Compound & Case & Method & Remark & Result \\
\hline
diamond(111):H at full coverage (one H per topmost C atom) & ordered monolayer of the alkene C20H40 (C-H* + R-CH=CH2 → C-CH2CH2R*, R = octadecyl), molecules packed at 5.21 per nm², 2 to a cell & rev-vdW-DF2 & - & n(gauche) for the tail bonds 0 per cell; average number of bonds anchoring the adsorbate to the surface 1 per molecule; mean bond length from the molecule's C to the surface's C 1.58 Å \\
Si(110), with one H on each top Si atom & ordered monolayer of the alkyne C12H5F17 (Si-H* + R-C≡CH → Si-CH=CHR*, R = 1H,1H,2H,2H-perfluorodecyl), 3.19 molecules per nm², 2 per cell & rev-vdW-DF2 & - & n(gauche) for the tail bonds 0 per cell; average number of bonds anchoring the adsorbate to the surface 1 per molecule; average C–Si bond length (molecule–surface) 1.88 Å \\
unmodified iridium (111) & ordered monolayer of the carboxylic acid C7H5F9O2 (R-COOH → RCOO* + ½ H2, R = 1H,1H,2H,2H-perfluorohexyl), molecules packed at 3.14 per nm², 2 to a cell & rev-vdW-DF2 & - & n(gauche) for the tail bonds 0 per cell; average number of bonds anchoring the adsorbate to the surface 2 per molecule; average O–Ir bond length (molecule–surface) 2.10 Å \\
adsorbate-free rutile-type SnO2(110) & ordered monolayer of the amine C12H27N (R-NH2 → RNH2*, R = dodecyl), molecules packed at 3.11 per nm², 2 to a cell & rev-vdW-DF2 & sensitive to the slab's thickness & n(gauche) for the tail bonds 0 per cell; average number of bonds anchoring the adsorbate to the surface 1 per molecule; average N–Sn bond length (molecule–surface) 2.31 Å \\
bare tetragonal SrTiO3(001), SrO-ended & ordered monolayer of the sulfonic acid C18H38O3S (R-SO3H → RSO3* + H*, R = octadecyl, H* on a surface anion), molecules packed at 2.2 per nm², 2 to a cell & rev-vdW-DF2 & - & n(gauche) for the tail bonds 0 per cell; average number of bonds anchoring the adsorbate to the surface 4 per molecule; average O–Sr bond length (molecule–surface) 2.74 Å \\
unmodified niobium (110) & ordered monolayer of the carboxylic acid C5H10O2 (R-COOH → RCOO* + ½ H2, R = butyl), molecules packed at 5.21 per nm², 2 to a cell & rev-vdW-DF2 & a carboxylate has bent over, and binds through its carbon too & n(gauche) for the tail bonds 0 per cell; average number of bonds anchoring the adsorbate to the surface 8.5 per molecule; average O–Nb bond length (molecule–surface) 2.26 Å; average C–Nb bond length (molecule–surface) 2.50 Å \\
adsorbate-free RuAl(110) & ordered monolayer of the alcohol C10H5F17O (R-OH → RO* + ½ H2, R = 1H,1H,2H,2H-perfluorodecyl), molecules packed at 2.28 per nm², 2 to a cell & rev-vdW-DF2 & r2SCAN+rVV10's magnetism here may be an artefact & n(gauche) for the tail bonds 0 per cell; average number of bonds anchoring the adsorbate to the surface 3 per molecule; average O–Al bond length (molecule–surface) 1.99 Å; average O–Ru bond length (molecule–surface) 2.35 Å \\
unmodified silver (111) & ordered monolayer of the sulfonic acid C8H18O3S (R-SO3H → RSO3* + ½ H2, R = octyl), molecules packed at 3.97 per nm², 2 to a cell & rev-vdW-DF2 & - & n(gauche) for the tail bonds 0 per cell; average number of bonds anchoring the adsorbate to the surface 3 per molecule; average O–Ag bond length (molecule–surface) 2.33 Å \\
unmodified nickel (111) & ordered monolayer of the phosphonic acid C10H6F17O3P (R-PO(OH)2 → RPO3H* + ½ H2, R = 1H,1H,2H,2H-perfluorodecyl), molecules packed at 3.21 per nm², 1 to a cell & rev-vdW-DF2 & - & n(gauche) for the tail bonds 0 per cell; average number of bonds anchoring the adsorbate to the surface 2 per molecule; average O–Ni bond length (molecule–surface) 1.97 Å \\
unmodified aluminum (111) & ordered monolayer of the sulfonic acid C8H18O3S (R-SO3H → RSO3* + ½ H2, R = octyl), molecules packed at 3.63 per nm², 1 to a cell & rev-vdW-DF2 & - & n(gauche) for the tail bonds 0 per cell; average number of bonds anchoring the adsorbate to the surface 2 per molecule; average O–Al bond length (molecule–surface) 1.94 Å \\
bare Ti(0001) & ordered monolayer of the thiol C18H38S (R-SH → RS* + ½ H2, R = octadecyl), 5.39 molecules per nm², 2 per cell & rev-vdW-DF2 & r2SCAN+rVV10's magnetism here may be an artefact; without spin, though the layer may be magnetic & n(gauche) for the tail bonds 0 per cell; average number of bonds anchoring the adsorbate to the surface 4 per molecule; average S–Ti bond length (molecule–surface) 2.54 Å \\
bare hexagonal La2O3(0001) & ordered monolayer of the phosphonic acid C10H6F17O3P (R-PO(OH)2 → RPO3H* + H*, R = 1H,1H,2H,2H-perfluorodecyl, H* on a surface anion), 3.74 molecules per nm², 2 per cell & rev-vdW-DF2 & protons moved, so the layer isn't quite the equation's product; includes a rearrangement of the surface & n(gauche) for the tail bonds 0 per cell; average number of bonds anchoring the adsorbate to the surface 6 per molecule; average O–La bond length (molecule–surface) 2.63 Å \\
unmodified tantalum (110) & ordered monolayer of the sulfonic acid C4H10O3S (R-SO3H → RSO3* + ½ H2, R = butyl), molecules packed at 5.21 per nm², 2 to a cell & rev-vdW-DF2 & - & n(gauche) for the tail bonds 0 per cell; average number of bonds anchoring the adsorbate to the surface 2.5 per molecule; average O–Ta bond length (molecule–surface) 2.22 Å \\
adsorbate-free ZrN(100) & ordered monolayer of the thiol C18H38S (R-SH → RS* + ½ H2, R = octadecyl), molecules packed at 3.82 per nm², 2 to a cell & rev-vdW-DF2 & - & n(gauche) for the tail bonds 0 per cell; average number of bonds anchoring the adsorbate to the surface 2 per molecule; average S–Zr bond length (molecule–surface) 2.74 Å \\
bare AlN(10-10) & ordered monolayer of the alcohol C12H26O (R-OH → RO* + H*, R = dodecyl, H* on a surface anion), 3.24 molecules per nm², 1 per cell & rev-vdW-DF2 & - & n(gauche) for the tail bonds 0 per cell; average number of bonds anchoring the adsorbate to the surface 1 per molecule; d(O_mol–Al_surf) 1.76 Å \\
unmodified cobalt (0001) & ordered monolayer of the thiol C11H25NS (R-SH → RS* + ½ H2, R = 11-aminoundecyl), molecules packed at 3.81 per nm², 1 to a cell & rev-vdW-DF2 & - & n(gauche) for the tail bonds 0 per cell; average number of bonds anchoring the adsorbate to the surface 3 per molecule; average S–Co bond length (molecule–surface) 2.24 Å \\